When CaCuMg14O16 [Pmmm] is calculated with r²SCAN, the theoretical bandgap is 0.9 eV.

When Ni$_{11}$Ge$_2$Se$_4$ [#99] is calculated with r2SCAN+rVV10, the theoretical bandgap is 0.0 eV.

When Ag$_5$Ge$_2$O$_6$ [#162] is calculated with r²SCAN, the theoretical bandgap is 0.0 eV.

When CsHgIBr$_2$ [#11] is calculated with HSE, the theoretical bandgap is 3.2 eV.

When Ca$_2$(Se$_2$O$_5$)(SeO$_3$) [#2] is calculated with HSE, the theoretical bandgap is 4.9 eV.

We ran r²SCAN on La$_2$Rh$_4$Ge$_3$ [#64] and found that its theoretical bandgap is 0.0 eV.

We ran HSE on Na2MoReO6 [P21/c] and found that its theoretical bandgap is 0.5 eV.

When KCePuS$_4$ [#74] is calculated with HSE, the theoretical bandgap is 0.8 eV.

We ran HSE on C$_6$H$_8$N$_2$S$_4$ [#14] and found that its theoretical bandgap is 3.5 eV.

When C$_{18}$H$_{15}$BrO$_3$ [#4] is calculated with HSE, the theoretical bandgap is 3.8 eV.

We ran HSE on Ce$_3$NdY$_2$N$_6$ [#12] (remark: 4f levels left out) and found that its theoretical bandgap is 0.0 eV.

When Na$_2$Sn(PO$_4$)$_2$ [#147] is calculated with HSE, the theoretical bandgap is 5.8 eV.